First-principles data

Ni2Si (Pnma, #62), V_Ni; PBEsol + transition-state theory with r²SCAN vibrations (remark: the same calculation in r2SCAN missed its lab check on diffusion in compounds); log10 of the defect's own diffusion coefficient in cm²/s at 300 °C (along c) -11.7